With PBEsol, we obtain for TiVO4 (P-421m) a density of states within about 0.4 eV of the Fermi energy of 0.393 states/eV per atom, a spin polarisation in the vicinity of the Fermi level of 80.71 % and a largest local spin magnetic moment μ_spin of 0.720 μB.
With r2SCAN+D3(BJ), we obtain for monoclinic TiPt3SSe7 (Pm) (+0.8% [010] uniaxial strain) a density of states within about 0.4 eV of the Fermi energy of 0.169 states/eV per atom, an energy difference ΔE with respect to the unstrained lattice of 0.547 meV per atom and a σ_uniaxial (tensile > 0) of 0.990 GPa.
With PBEsol, we obtain for monoclinic MgCd2CoO4 (Cm) a density of states within about 0.4 eV of the Fermi energy of 0.329 states/eV per atom and a largest local spin magnetic moment μ_spin of 2.223 μB.
Calculations on monoclinic Ti2IrNiSi2 (P21/m) (ε = +1.5% along [001], all other strain components zero) with r²SCAN (remark: doubtful: the average over energy may be far from the value at the Fermi level itself, and can even change the other way) yield a density of states within about 0.4 eV of the Fermi energy of 0.618 states/eV per atom.
With SCAN, we obtain for WRu3O8 (Cmmm) a density of states within about 0.4 eV of the Fermi energy of 0.461 states/eV per atom.
Calculations on monoclinic Nb3SnS6Se2 (Pm) with LDA yield a density of states within about 0.4 eV of the Fermi energy of 0.513 states/eV per atom.
Calculations on W4SeTe7 (Pm) (+1.5% biaxial strain in the (001) plane) with PBE+D3(BJ) yield a density of states within about 0.4 eV of the Fermi energy of 0.304 states/eV per atom, an energy difference ΔE with respect to the unstrained lattice of 5.518 meV per atom and an average in-plane stress (σ_xx + σ_yy)/2 (tensile > 0) of 2.458 GPa.
Calculations on trigonal Ru2PtAg (P3m1) (biaxially strained by -1.5% in the (0001) plane) with r²SCAN yield a density of states within about 0.4 eV of the Fermi energy of 0.647 states/eV per atom and an average in-plane stress (σ_xx + σ_yy)/2 (tensile > 0) of -8.250 GPa.
With optB88-vdW, we obtain for trigonal Cu2AsBr (P3m1) a density of states within about 0.4 eV of the Fermi energy of 0.424 states/eV per atom.
With PBE, we obtain for rhombohedral In6GaSb7 (R3m) (biaxially strained by +0.8% in the (0001) plane) (remark: doubtful) a density of states within about 0.4 eV of the Fermi energy of 0.061 states/eV per atom.
With PBEsol, we obtain for trigonal Hf3Mo3C4Si2 (P-3m1) a density of states within about 0.4 eV of the Fermi energy of 0.464 states/eV per atom.
Calculations on tetragonal MnFe6Co (P4/mmm) (P4/mmm configuration, 100% heteroatomic pairs) with PBEsol yield a density of states within about 0.4 eV of the Fermi energy of 1.026 states/eV per atom, a spin polarisation in the vicinity of the Fermi level of 25.74 % and a largest local spin magnetic moment μ_spin of 2.340 μB.
With PW91, we obtain for orthorhombic MgBi2O5 (Cmcm) (pressure: 6 GPa) a density of states within about 0.4 eV of the Fermi energy of 0.282 states/eV per atom.
With revTPSS, we obtain for trigonal VW3S7Se (P3m1) a density of states within about 0.4 eV of the Fermi energy of 0.144 states/eV per atom, a spin polarisation in the vicinity of the Fermi level of -28.66 % and a largest local spin magnetic moment μ_spin of 0.794 μB.
Calculations on trigonal TiMo2PtS8 (P3m1) ((0001) in-plane biaxial strain of +2%, no out-of-plane cell relaxation) with GFN1-xTB (tight binding) (remark: doubtful: it relaxed to a cell whose proportions differ from the given one's by over 8%) yield a density of states within about 0.4 eV of the Fermi energy of 0.506 states/eV per atom, an energy difference ΔE with respect to the unstrained lattice of 6.151 meV per atom and an average in-plane stress (σ_xx + σ_yy)/2 (tensile > 0) of 2.822 GPa.
Calculations on orthorhombic TaWMo4P6 (Pmm2) with PBE yield a density of states within about 0.4 eV of the Fermi energy of 0.398 states/eV per atom.